Simulation summary

| crystal | space group | case | theory | remark | result |
|---|---|---|---|---|---|
| initially clean diamond(100)-(2×1) with symmetric dimers after adsorption of 15.8 F atoms per nm² | - | reaction 1/2 F2(g) → F(surface), 1.01 nm² slab cell | RPBE//r²SCAN+rVV10 | r2SCAN+rVV10 missed its lab check on metals; r2SCAN+rVV10's magnetism here may be an artefact | coverage-averaged reaction energy, 0 → this coverage -3.24 eV; coverage-averaged reaction energy, 11.9 nm⁻² → this coverage -2.97 eV |
| amorphous In-Ga-O with In:Ga = 1:5 | - | O atom (bonded to 3 Ga; 3.64 Å from the defect) at interstitial H (charge +1; as a hydroxyl; nearest metals Ga at 2.3 Å, Ga at 2.4 Å, Ga at 2.5 Å, In at 3.1 Å and In at 3.2 Å) | DFT (r2SCAN) | such values missed their lab check; a learned potential made the glass | ¹⁷O quadrupolar coupling constant C_Q 5.57 MHz; ηQ 0.56 |
| free pair of neutral cobalt and technetium atoms | - | lowest-energy state found, μ > 0 for Tc(δ+) polarity | scalar-relativistic r²SCAN | - | dipole moment with the atoms 2 Å apart 0.65 D |
| tetragonal (P4mm) BaTiO3(001) sandwiched between SrO-terminated SrRuO3(001) electrodes under short-circuit conditions | - | 17 cation planes thick, ending in TiO2, at -1% biaxial strain, cubic perovskite SrRuO3 strained to fit the film, abrupt single-domain model, at the interface that the polarization points away from | r²SCAN+rVV10 | not checked against measurements | number of contacts from film Ti to electrode Sr, normalized by interface area 26.0 per nm²; minimum distance between Ti in the film and Sr in the electrode 3.38 Å; average length of interfacial contacts between Ti atoms of the film and Sr atoms of the electrode 3.38 Å; number of contacts from film Ba to electrode Sr, normalized by interface area 6.5 per nm²; minimum distance between Ba in the film and Sr in the electrode 3.93 Å; average length of interfacial contacts between Ba atoms of the film and Sr atoms of the electrode 3.93 Å |
| pre-reaction complex of the gas-phase insertion RhCl3 + SiCl2 → Rh(SiCl3)Cl2 | - | spin singlet | PW6B95-D3(BJ)//ωB97X-D3(BJ) | not checked against measurements; a ground state's spin is unsure | enthalpy change from the free reactants at 298 K -137.1 kJ mol⁻¹ |
| a-InGaZnO (In:Ga:Zn = 2:1:3) | - | In atom (bonded to 5 O; to 6 O without the defect; 2.48 Å from the defect) at an O vacancy (charge +2; the missing O was bonded to 2 In, 1 Ga and 1 Zn; nearest metals In at 2.4 Å, In at 2.5 Å, Zn at 2.6 Å, Ga at 2.8 Å and Zn at 2.9 Å) | DFT (r2SCAN) | not checked against measurements; a learned potential made the glass; without the cell's charged background, about 0.2 eV higher per unit of positive charge; with the core hole its sign may differ | initial-state ΔBE(In 1s) vs. the In mean in the defect-free film 0.23 eV; initial-state In 1s core-level binding energy shift relative to the same atom in the defect-free structure 0.23 eV |
| fully strained (unrelaxed in-plane) epitaxial Pd layer on Ag(111) | - | - | r²SCAN+rVV10 | - | epitaxial strain vs. relaxed fcc (111) of the film material (tension > 0) 4.8 % |
| beta-N4Si3 | P63/m, hexagonal | Ag_i defect | hybrid DFT (HSE06) | a lower state may be missing; a further charge may be stable; this method missed its lab check | maximum stable charge state, q_max 1 e; lowest value of q among the stable charge states -3 e |
| dissociative electron attachment to gas-phase AlF3(CO) giving AlF2(CO)⁻ (a weakly bound complex of fragments) + F | - | - | B2GP-PLYP-D3(BJ)//ωB97X-D3(BJ) | not checked against measurements | thermodynamic threshold (T = 0 K) 5.20 eV |
| the aqueous reaction Cl2 + SiH2(SiH3)2 → HCl + SiHCl(SiH3)2 | - | undissociated molecules at 1 mol/L in pure water, no explicit solvent | ωB97M-V/SMD//B3LYP-D4 | checked against only a few measurements | Gibbs free energy change for the reaction at 25 °C -268.5 kJ mol⁻¹; reaction energy (electronic, no ZPE or thermal corrections) -272.0 kJ mol⁻¹ |
| the reaction AlH3(N(CH3)3)* → AlH3* + N(CH3)3* on Al-terminated RuAl(100) precovered with 14.9 Al per nm² | - | 1.07 nm² cell | rev-vdW-DF2 | this method missed its lab check on clean surfaces' barriers; a bond is so stretched that an adsorbate may be little more than its pieces; an adsorbed state may be short-lived; the barrier may be far too high, as the path may not begin at the reactant's lowest pose; the layer is metastable; only an estimate, as no saddle converged | reaction barrier measured from the adsorbed reactant 0.61 eV |
| monoclinic HfO4Zr | Pc, monoclinic | Co_Hf defect, spin magnetic moments of 5 and 4 μB in charge states 0 and -1, respectively | DFT (r2SCAN) | the same atoms are lower as another defect; the spin is unsure | mass-weighted displacement ΔQ between charge states 0 and -1 1.53 amu^½ Å; largest shift in atomic position between the relaxed 0 and -1 charge states 0.11 Å |
| solid Cu(C15H21N2)2 (C15H21N2 has SMILES CN=C(C=C(C)[N-]CC(C)C)c1ccccc1) | - | C2/c molecular crystal with 2 formula units in the primitive unit cell | r²SCAN-D4//rev-vdW-DF2 | the same calculation in rev-vdW-DF2 missed its lab check on differences between like compounds; melting and decomposition are ignored; this method overstates metal-organics' vapor pressures, on average over tenfold | log10 of the 25 °C saturation vapor pressure in Pa -6.0; log10 of the 150 °C saturation vapor pressure in Pa 2.1; log10 of the 200 °C saturation vapor pressure in Pa 4.1; log10 of the 250 °C saturation vapor pressure in Pa 5.7; sublimation temperature at 1 Torr vapor pressure 424 K |
| the product complex of the gas-phase abstraction Ni(tmeda)Cl2 + SiH3 → Ni(tmeda)Cl + SiH3Cl | - | doublet; tmeda: tetramethylethylenediamine | ωB97M-V//ωB97X-D3(BJ) (ωB97X-V for some structures) | not checked against measurements | enthalpy change from the free reactants at 298 K -154.7 kJ mol⁻¹ |
| monoclinic O2Zr | P21/c, monoclinic | V_O-mediated N_O diffusion, path: the lowest for long-range travel within one plane, charge +1 | hybrid DFT (HSE06) | a rival form or path lies close; not checked against measurements | migration volume ΔVm = ∂Em/∂P -1.3 Å³; rate of change of the diffusion barrier with equibiaxial tensile strain in the (001) plane -51 meV/%; strain derivative of the migration barrier for uniaxial stress along [100] (tensile strain positive) -7 meV/% |
| vacuum-separated HfO2 (011) slab containing 8 cation planes and constructed from the non-centrosymmetric orthorhombic structure (space group Pca2_1) | - | polar c axis, 1 O replaced by N on the positive surface and as many H⁺ adsorbed on the negative surface per 37 Å² cell | r²SCAN+rVV10 | not checked against measurements | cation interlayer distance d_7,8, counted from the positive polar face 1.604 Å |
| tetragonal HfO2:Si,Ti (P42/nmc, 3.12% Si and 3.12% Ti relative to all cations) | - | relaxed lattice parameters and positions (zero stress), one Hf30SiTiO64 SQS, no configurational averaging | r²SCAN+rVV10 | the tetragonal cell is distorted, and is tetragonal only on average | density 10.171 g/cm3; effective IR-active phonon frequency 229 cm⁻¹ |
| C2H5* → CH3CH* + H* on Ni/Si-terminated NiSi(111) | - | - | rev-vdW-DF2 | not checked against measurements | energy change of the surface reaction, each species adsorbed on its own 0.13 eV |
| gaseous BMe(OtBu)⁺ | - | singlet, cation of: (tert-butoxo)(methyl)boron | ωB97X-D3(BJ) | - | stockholder (Hirshfeld) charge on B 0.48 e; Hirshfeld (stockholder) charge of the coordinated methyl group 0.18 e; net charge on the t-BuO group from Hirshfeld population analysis 0.34 e |
| wurtzite AlN with B on 25% of the cation sites, with the dopants confined to every second basal plane | - | stress-free, Al36B12N48 cell | r²SCAN+rVV10 | - | density 3.287 g/cm3; effective polar-mode frequency perpendicular to the c-axis 623 cm⁻¹; effective polar phonon frequency for E ∥ c 659 cm⁻¹ |
| bare TiN(100) | - | reacted CF3COOH (split into C2F3O2 (on Ti) and H (on N)), coverage 0.86 per nm² | r²SCAN on r²SCAN+rVV10 geometries | other products may be lower | work function of the adsorbate-covered surface 3.53 eV |
| gas-phase dissociation SiMe3(O2CH) → SiMe3 + O2CH | - | - | r²SCAN-D4//ωB97X-D3(BJ) | not checked against measurements | BDE(0 K) 4.94 eV |
| one adsorbed Bi atom on an Ag(111) substrate | - | - | RPBE | the same calculation in r2SCAN+rVV10 missed its lab check on barriers | minimum activation energy for surface diffusion by hopping 0.045 eV |
| pre-reaction complex of the gas-phase reaction Al(CH3)3 + Si(NH2)(OSiH3)3 → Al(CH3)2(NH2) + Si(CH3)(OSiH3)3 | - | singlet; second reactant: a molecular model of an amino group on oxide; surface modeled: silicon oxynitride | ωB97M-V//ωB97X-D3(BJ) | not checked against measurements | enthalpy change from the free reactants at 298 K -89.2 kJ mol⁻¹ |
| amorphous Al2O3 surface with an OH density of 7.2 nm⁻² | - | reaction C2H5S2* + H* → ethanedithiol at a full inhibitor layer of 1,2-ethanedithiol (bound by ethanedithiol + OH* → C2H5S2* + H2O; 2.7 per nm²), in-plane cell area 1.11 nm² | transition-state theory on optB88-vdW//r²SCAN+rVV10 | r2SCAN+rVV10 missed its lab check on layers' densities and losses; one patch of a glass that a learned potential made; the loss may only thin the layer; the reference surface relaxed to a lower form; the slab has a lower form | log10(r_net / s⁻¹) per site at 150 °C, competing reactions neglected 3.8; log10(r_net / s⁻¹) per site at 250 °C, competing reactions neglected 6.5; log10(r_net / s⁻¹) per site at 350 °C, competing reactions neglected 8.2; log10(r_net / s⁻¹) per site at 450 °C, competing reactions neglected 9.5 |
| single Cu atom on suspended single-layer 1T-HfS2 with one V_S in the top face | - | - | rev-vdW-DF2 on r²SCAN+rVV10 geometries | not checked against measurements | out-of-plane diffusion barrier across the sheet from the top side, from the landing site 1.60 eV; penetration barrier from below, relative to the landing site 0.60 eV |
| gas-phase dissociative ionization e⁻ + InH3(SMe2) → InH3⁺ (as loosely held pieces) + Me2S + 2 e⁻ | - | - | ωB97M-V//ωB97X-D3(BJ) | not checked against measurements | thermodynamic threshold (T = 0 K) 10.29 eV |
| surface reaction BHCl_ads → BCl_ads + H_ads on single-crystal Rh(211) | - | - | optB88-vdW//rev-vdW-DF2 | not checked against measurements | energy change of the surface reaction, each species adsorbed on its own -0.46 eV |
| hexagonal B2LuRh3 | P6/mmm, hexagonal | - | r²SCAN + spin-orbit coupling + Boltzmann transport | the same calculation in r2SCAN missed its lab check; the mean free path is too short for Boltzmann transport to be reliable | electron mean free path in the a direction at 295 K, as the ρλ product over the electron-phonon resistivity 3.51 nm; EMFP at 295 K, ∥ c (ρλ product / phonon-limited resistivity) 3.63 nm; current-weighted electron MFP along a at 295 K 4.62 nm; current-weighted electron mean free path along the c axis at 295 K 4.70 nm |
| gas-phase dissociative ionization e⁻ + TiCl3(OMe) → TiCl3⁺ + OCH3 + 2 e⁻ | - | - | B2GP-PLYP-D3(BJ)//ωB97X-D3(BJ) | not checked against measurements | thermodynamic threshold (T = 0 K) 13.04 eV |
| hexagonal Ru | P63/mmc, hexagonal | tensile axis ∥ [0001], all other σij = 0 | RPBE | - | true stress at 1% tensile strain 5.15 GPa; true stress at 2.5% tensile strain 12.4 GPa; true stress at 5% tensile strain 23.0 GPa |
| OH-terminated amorphous InGaZnO4 (6.9 OH nm⁻²) | - | Cl atom (in Cl3Hf; bonded to Hf; one of 2 alike) of the adsorbed product of the step O-H* + HfCl4 → O-HfCl3* + HCl, adsorbate coverage of 0.86 per nm² | r²SCAN ΔSCF on r²SCAN+rVV10 geometries | not checked against measurements; one small patch, and a learned potential made the glass; the surface is metastable, as it has a lower form; the product may have lower forms | Cl 2p3/2 binding energy minus that of Cl bonded to Hf in gaseous HfCl4 -2.13 eV; initial-state Cl 2p3/2 chemical shift referenced to Hf-bonded Cl in the free HfCl4 molecule -1.31 eV; core-hole screening part of the Cl 2p3/2 CLS relative to Cl bonded to Hf in an isolated HfCl4 molecule -0.82 eV |